DFT results

Ni4Pt4RuFe (P4mm) / DFT-HSE06 / net magnetization 0.87 μB/atom
C3H20N4O10 (Fmm2), at p = 4 GPa / vdW-DF3-opt2 (remark: doubtful) / harmonic average of the effective mass of holes over crystal directions 4.886 m_0
Hg2KF5 (Immm) / DFT-r2SCAN / E_f -1.95 eV/atom
face-centered cubic argon / PET-OMAD-S+D3(BJ) (machine-learned potential) / cell volume per atom 38.6 Å³ per atom
Sn2CdTe3 (I4/mmm) / MACE-MPA-0 (machine-learned potential) / E_f -0.31 eV/atom
Al3AgFe2 (P4/mmm) / DFT (LDA) / density of electronic states g(E) within roughly 0.2 eV on either side of the Fermi level 0.828 states/eV per atom / spin polarization P close to the Fermi level -36.76 % / largest on-site spin moment 0.305 μB
AlLuZnTe4 (I-4) / revPBE0 / calculated lowest direct bandgap 3.623 eV
VSiSe (P4/nmm), same cell size and shape as NbSiSe / DFT-HSE06 / calculated bandgap energy 0.00 eV